Simulation summary

| Crystal | Case | Functional | Remark | gas-phase electronic contribution to ΔG‡ at 25 °C [kJ/mol] | Continuum solvation component of the Gibbs free energy barrier at 25 °C [kJ/mol] | Zero-point correction to the Gibbs free energy barrier at 25 °C [kJ/mol] | Thermal enthalpy term ΔH‡_therm of the Gibbs energy of activation at 25 °C [kJ/mol] | −TΔS‡ at 25 °C [kJ/mol] |
|---|---|---|---|---|---|---|---|---|
| cleavage of the Sn–O bond by aqueous OH⁻ in the Sn(OH)$_2$F-OSn(OH)$_3$ cluster model of SnO$_2$ | hydrolysis in 1 M etchant with 3 extra explicit solvent waters | ωB97M-V/SMD//B3LYP-D4 | this method missed its lab check; the metal has fewer neighbors than in many solids, so may react far more easily than its film; the metal may hold too few waters; ωB97M-V's barriers on metals are below measured ones; forms with a further bridge, which can be much lower, were left out | 35.5 | 10.4 | -1.5 | -3.5 | 7.2 |
| aqueous cleavage of the Sn-O bond of Sn(OH)3-OSn(OH)2CH3 (a cluster model of a tin-oxo resist) by water | hydrolyzed in pure water, 3 more waters included explicitly | ωB97M-V/SMD//B3LYP-D4 | this method missed its lab check; the metal has fewer neighbors than in many solids, so may react far more easily than its film; the metal may hold too few waters; ωB97M-V's barriers on metals are below measured ones; forms with a further bridge, which can be much lower, were left out | 29.1 | 10.4 | -0.2 | -2.0 | 3.5 |
| aqueous cleavage of the Si-O bond of Si(CH2SiH3)(OH)2-OSiH3 (a cluster model of a low-k film or a silane's monolayer) by acid hydrolysis with H3O⁺ | 1 M etchant, 3 more waters treated explicitly, associative channel | ωB97M-V/SMD//B3LYP-D4 | this method missed its lab check; probably too high, as the hydronium must stay beside the bond | 5.5 | 27.9 | 6.2 | -3.6 | 62.4 |
| aqueous Si–N bond cleavage by HF$_2$⁻ at a Si(NH$_2$)-NH corner site of the Si$_4$(NH)$_6$ cage model of silicon nitride (other corners H-terminated) | 1 M etchant, 3 more waters treated explicitly, associative channel | ωB97M-V/SMD//B3LYP-D4 | this method missed its lab check; ωB97M-V's Si-N barriers are far below those from measured etch rates | -23.2 | -18.6 | 22.1 | -2.0 | 60.3 |
| the aqueous cleavage of the Si-O bond of Si(OH)3-OPO(OH)2 (a cluster model of phosphosilicate glass) by HF2⁻ | 3 further explicit waters, etchant at 1 mol/L, associative path | ωB97M-V/SMD//B3LYP-D4 | this method missed its lab check | 41.9 | -19.1 | 1.0 | -3.2 | 5.0 |
| Si–O bond breaking mediated by two HF in the SiO$_2$ model compound SiF$_3$-OSiH$_3$ in water | explicit solvation by 3 extra waters, 1 molar etchant in preassociated form, associative channel | ωB97M-V/SMD//B3LYP-D4 | this method missed its lab check | -11.8 | -12.1 | 1.7 | 0.4 | 50.3 |
| aqueous cleavage of the Si-Si bond of Si(AsH2)(SiH3)(OH)-SiH3 (a cluster model of silicon with arsenic) by F⁻ | 1 M etchant, 3 more waters treated explicitly, associative channel | ωB97M-V/SMD//B3LYP-D4 | this method missed its lab check | -84.3 | 87.3 | 6.9 | -1.7 | 58.3 |
| the aqueous cleavage of the Ti-O bond of Ti(OH)3-OSi(OH)3 (a cluster model of a silicate of Ti) by F⁻ | 3 further explicit waters, etchant at 1 mol/L, a path on which the metal first binds the new group | ωB97M-V/SMD//B3LYP-D4 | this method missed its lab check; the metal has fewer neighbors than in many solids, so may react far more easily than its film; the metal may hold too few waters; ωB97M-V's barriers on metals are below measured ones; forms with a further bridge, which can be much lower, were left out | 83.9 | -31.5 | -11.9 | -4.4 | 9.9 |
| Ge–H bond scission by NH$_2$O⁻(aq) in the GeH(GeH$_3$)$_2$-H cluster model of germanium | extra explicit H2O: 3, etchant: 1 mol/L, pathway: direct, no adduct | ωB97M-V/SMD//B3LYP-D4 | this method missed its lab check; ωB97M-V's barriers for Ge and SiGe are far above those from measured etch rates | 36.8 | 44.0 | -6.7 | 2.6 | 49.2 |
| aqueous GeH(GeH$_3$)$_2$–H + H2O reaction (Ge–H cleavage, germanium cluster model) | model with 2 extra explicit waters, reacting directly in pure water without forming an adduct | ωB97M-V/SMD//B3LYP-D4 | this method missed its lab check; ωB97M-V's barriers for Ge and SiGe are far above those from measured etch rates | 308.3 | -142.0 | 2.5 | -3.0 | 49.0 |
| the aqueous cleavage of the Ge-O bond of Ge(OH)3-OSi(OH)3 (a cluster model of SiGe's oxide) by acid hydrolysis with H3O⁺ | 3 further explicit waters, etchant at 1 mol/L, associative path | ωB97M-V/SMD//B3LYP-D4 | this method missed its lab check; probably too high, as the hydronium must stay beside the bond | -56.8 | 36.2 | 18.5 | -7.8 | 73.4 |
| aqueous cleavage of the B-N bond of B(OH)2-NHB(NH2)2 (a cluster model of boron nitride) by water | 3 additional explicit water molecules, pure water, associative mechanism | ωB97M-V/SMD//B3LYP-D4 | this method missed its lab check | 33.9 | 11.8 | -4.9 | -6.0 | 56.0 |
| aqueous cleavage of the In-O bond of In(OH)2(H2O)-OGa(OH)2(H2O) (a cluster model of an oxide of In, Ga, Zn or Sn, such as IGZO or ITO) by HF2⁻ | 3 added explicit waters, c(etchant) = 1 mol/L, via initial addition of the new group to the metal | ωB97M-V/SMD//B3LYP-D4 | this method missed its lab check; the metal has fewer neighbors than in many solids, so may react far more easily than its film; the metal may hold too few waters; ωB97M-V's barriers on metals are below measured ones; forms with a further bridge, which can be much lower, were left out | 24.0 | 15.9 | 1.3 | -3.3 | 6.1 |
| the aqueous cleavage of the Si-N bond of SiF3-NHSiH3 (a cluster model of silicon nitride) by water (helped by H2SO4) | 3 further explicit waters, etchant at 1 mol/L, its parts already together, associative path | ωB97M-V/SMD//B3LYP-D4 | this method missed its lab check; rough, as its top isn't a saddle; ωB97M-V's Si-N barriers are far below those from measured etch rates | 8.6 | 64.8 | -16.6 | 4.5 | -11.6 |
| the aqueous cleavage of the Si-O bond of Si(OH)2F-OSi(OH)3 (a cluster model of SiO2) by OH⁻ | 2 further explicit waters, etchant at 1 mol/L, associative path | ωB97M-V/SMD//B3LYP-D4 | this method missed its lab check | 55.6 | -9.9 | -4.7 | -1.0 | 2.1 |
| the aqueous cleavage of the Ge-O bond of GeCl2(OH)-OGeH3 (a cluster model of GeO2) by HF with H3O⁺ | 3 further explicit waters, etchant at 1 mol/L, its parts already together, associative path | ωB97M-V/SMD//B3LYP-D4 | this method missed its lab check | -18.2 | -13.8 | 13.3 | -1.8 | 60.4 |
| the aqueous cleavage of the Si-C bond of Si(OH)F2-CH2SiH3 (a cluster model of SiC or SiCO) by acid hydrolysis with H3O⁺ | 3 further explicit waters, etchant at 1 mol/L, associative path | ωB97M-V/SMD//B3LYP-D4 | this method missed its lab check; probably too high, as the hydronium must stay beside the bond | 145.7 | -25.4 | 6.3 | -7.2 | 68.8 |
| aqueous cleavage of the Si-O bond of Si(CH3)3-OSiH3 (a cluster model of a low-k organosilicate) by NH2OH (by its O) | 1 M etchant, 3 more waters treated explicitly, associative channel | ωB97M-V/SMD//B3LYP-D4 | this method missed its lab check | 208.5 | -150.8 | 3.7 | 3.4 | 45.0 |
| cleavage of the Si–O bond by aqueous H$_2$PO$_4$⁻ in the SiF$_3$-OSiH$_3$ cluster model of SiO$_2$ | 1 M etchant, 3 more waters treated explicitly, associative channel | ωB97M-V/SMD//B3LYP-D4 | this method missed its lab check | 48.7 | -19.8 | -1.5 | -1.6 | 2.7 |
| the aqueous cleavage of the Si-N bond of Si(OH)-NH at a corner of the cage Si4(NH)6, whose other corners bear H (a cluster model of silicon nitride) by OH⁻ | 3 further explicit waters, etchant at 1 mol/L, associative path | ωB97M-V/SMD//B3LYP-D4 | this method missed its lab check; ωB97M-V's Si-N barriers are far below those from measured etch rates | 51.4 | 9.8 | -3.4 | -1.2 | 2.5 |
| aqueous cleavage of the Si-N bond of Si(NHSiH3)3-NH2 (a cluster model of silicon nitride) by HO2⁻ (keeping its O-O bond) | 1 M etchant, 3 more waters treated explicitly, associative channel | ωB97M-V/SMD//B3LYP-D4 | this method missed its lab check; ωB97M-V's Si-N barriers are far below those from measured etch rates | -87.5 | 73.2 | 8.2 | -2.3 | 59.4 |
| aqueous-phase hydrolysis of the In-As linkage by H$_3$O⁺ in the InCl$_2$(H$_2$O)-AsH$_2$ cluster representing InAs | hydrolysis in 1 M etchant with 3 extra explicit solvent waters | ωB97M-V/SMD//B3LYP-D4 | this method missed its lab check; the metal has fewer neighbors than in many solids, so may react far more easily than its film; the metal may hold too few waters; ωB97M-V's barriers on metals are below measured ones | 21.3 | -3.5 | -0.3 | -4.2 | 64.2 |
| attack of H$_3$PO$_4$(aq) that breaks the Si–N bond of Si(NHSiH$_3$)$_2$(NH$_2$)-NH$_2$ (a cluster representing silicon nitride) | 1 M etchant, 3 more waters treated explicitly, associative channel | ωB97M-V/SMD//B3LYP-D4 | this method missed its lab check; ωB97M-V's Si-N barriers are far below those from measured etch rates | 36.9 | -24.4 | 2.6 | -2.4 | 5.5 |
| Si-Si bond oxidation in an aqueous medium with HO$_2$⁻ as the oxidant (silicon represented by a Si(OH)$_3$-SiH$_2$OH cluster) | 3 more waters included explicitly, 1 mol dm⁻³ etchant, oxidation proceeds stepwise | ωB97M-V/SMD//B3LYP-D4 | this method missed its lab check; rough, as its top isn't a saddle | 64.0 | -25.5 | -9.9 | 1.0 | -2.6 |